DFT results

| formula | symmetry | system | theory | remark | result |
|---|---|---|---|---|---|
| Ni2Al3 | No. 164 | Pt diffusing by the vacancy mechanism, on Ni's site, paired with a vacancy of Ni | DFT (r2SCAN) | this method missed its lab check | activation energy of diffusion at a fixed vacancy concentration 2.74 eV |
| the reaction Cu(CH3CH(CH2)CH3)* → Cu* + CH3CH(CH2)CH3* on Al/Cu-terminated η2-CuAl(001) (axes b < c < a) | - | - | RPBE//rev-vdW-DF2 | - | activation barrier from the adsorbed reactant 0.71 eV |
| BaTiO3-based perovskite alloy with 4 La on the Ba sublattice and 4 Ga on the Ti sublattice per 8 formula units | - | one quasi-random cell, stress-free, space group Cc | DD-PBE0 on r2SCAN+rVV10 geometries | not checked against measurements | theoretical band gap 4.1 eV |
| H3PO4-mediated Si–N bond cleavage in the Si(NHSiH3)2(NH2)-NH2 cluster model of SiN_x in water | - | 3 further explicit waters, etchant at 1 mol/L, associative path | ωB97M-V/C-PCM//B3LYP-D4 | this method missed its lab check; rough, as its top isn't a saddle; ωB97M-V's Si-N barriers are far below those from measured etch rates | Gibbs energy barrier at 25 °C (largest rise from the reactants or any minimum reached first) 15.4 kJ/mol; log10 of the Eyring rate per bond in s⁻¹ (25 °C, 1 mol/L of etchant) 10.1 |
| Ga-Zn-O in the amorphous phase (Ga:Zn at. ratio 1:1) | - | O atom (bonded to 2 Ga and 1 Zn; 2.97 Å from the defect) at an O vacancy (charge +2; the missing O was bonded to 1 Ga and 2 Zn; nearest metals Ga at 2.3 Å, Zn at 2.4 Å, Zn at 2.9 Å, Ga at 2.9 Å and Ga at 3.1 Å) | DFT (r2SCAN) | such values missed their lab check; a learned potential made the glass | quadrupole coupling C_Q of ¹⁷O 5.36 MHz; field-gradient asymmetry η 0.30 |
| dissociation of adsorbed SiH2Cl2 into adsorbed SiH2Cl and Cl on the Br-covered, Si-terminated NbSi2(10-12) surface (6.5 Br nm⁻²) | - | 1.53 nm² cell | harmonic transition-state theory on r2SCAN+rVV10//rev-vdW-DF2 | the same calculation in rev-vdW-DF2 missed its lab check on clean surfaces' barriers; the surface itself rearranges; an adsorbed state may be short-lived; the layer rearranges into a higher form than its reference, and a lower one may exist; only an estimate, as no saddle converged | log10 of the forward rate constant in s⁻¹ (200 °C) -3.1; log10 of the forward rate constant in s⁻¹ (300 °C) -0.7; log10 of the forward rate constant in s⁻¹ (400 °C) 1.0 |
| hafnium disilicide | No. 63 | freestanding 2.43 nm thick membrane with (010) surface orientation, made, 16 atomic layers, both faces Si-terminated and cut 2.10 Å above the next Hf layer, 300 K, current along [001] | DFT (r2SCAN) | not checked against measurements | ballistic conductance per width (Fermi level shifted by -0.2 eV) 16.4 G₀/nm; ballistic conductance per width (Fermi level shifted by -0.1 eV) 15.3 G₀/nm; ballistic conductance per width (Fermi level shifted by +0.1 eV) 13.1 G₀/nm; ballistic conductance per width (Fermi level shifted by +0.2 eV) 13.4 G₀/nm |
| B impurity in the Σ27 (115)/[1-10] symmetrical tilt grain boundary of fcc Cu | - | one solute atom per 1.00 nm² | DFT (r2SCAN) | only its sign was checked against measurements | Rice-Wang change in the work of separation per solute atom (negative if embrittling) (solute at its most stable site on either fracture surface) -0.01 eV; change in the work of separation per area (solute at its most stable site on either fracture surface) 0.00 J/m² |
| substitutionally In-doped w-CdS (P6₃mc), In_Cd at 2.78% site fraction of the Cd sublattice, 5.5×10²⁰ cm⁻³ | - | periodic array of neutral dopants, at the undoped r2SCAN+rVV10 lattice, no spin-orbit coupling | DFT (r2SCAN) | not checked against measurements | number of free electrons per dopant 1 |
| stibnite antimony(III) sulfide | No. 62 | Ag in an interstitial position (Ag(i)), in the growth that favours it most, with chemical potentials relative to the elements of 0 eV for Ag | r2SCAN+rVV10 with HSE06 band edges | a lower state may be missing; not checked against measurements | formation energy with Fermi level at valence band top (charge +3) -0.97 eV; formation energy with Fermi level at valence band top (charge +2) -0.14 eV; formation energy with Fermi level at valence band top (charge +1) -0.34 eV; formation energy with Fermi level at valence band top (charge 0) 1.20 eV; formation energy with Fermi level at valence band top (charge -1) 2.31 eV; formation energy with Fermi level in mid gap 0.57 eV |
| surface reaction SiH3Cl(a) → SiH3(a) + Cl(a) on the Si termination of NiSi2(111) in the presence of 15.6 preadsorbed Si atoms per nm² | - | 1.15 nm² cell | rev-vdW-DF2 | - | Si-Cl distance in the transition state (breaking bond) 2.33 Å; magnitude of the transition state's imaginary frequency (rigid slab) 236 cm-1; net Bader charge on the adsorbate in the transition state -0.25 e; zero-point correction to the forward barrier -0.04 eV |
| a Si dangling bond (backed by two Si and one Ge) with added SH near the interface of HfO2/SiO2 on Si0.75Ge0.25(001) strained to Si | - | 0.5 Å into the Si0.75Ge0.25 from interface 1, the upper (001) face of Si0.75Ge0.25 against SiO2 | DFT (r2SCAN) | one site in one model; the site was built around H, so may be tight; a lower structure may be missing; its depth differs with its charge; not checked against measurements | binding energy (positive if bound) relative to a free SH radical (charge 0 before and after) 3.28 eV; binding energy (positive if bound) relative to a free SH radical (Fermi level at the VBM of Si0.75Ge0.25) 3.28 eV; binding energy (positive if bound) relative to a free SH radical (Fermi level at mid-gap of Si0.75Ge0.25) 3.28 eV; binding energy (positive if bound) relative to a free SH radical (Fermi level at the CBM of Si0.75Ge0.25) 3.05 eV |